compound & space group & case & functional & remark & result \\
\hline
(100)-oriented intermetallic YZn2Ga2 surface & No. 129 & 6.1 Å film & DFT (r2SCAN) & - & surface energy σ 1.24 J/m2 \\
Sn2Se3 & P-3m1 & sheet, 1 layer & HSE06+D3(BJ) & - & computed band gap Eg 0.00 eV \\
SnZnS2 (tin zinc sulfide) & No. 186 & nanosheet, 2 layers & rVV10 & doubtful & work function 3.36 eV \\
(100)-oriented intermetallic Pd8AgZn2 surface & No. 12 & 19.6 Å film & DFT (r2SCAN) & - & surface energy σ 1.69 J/m2 \\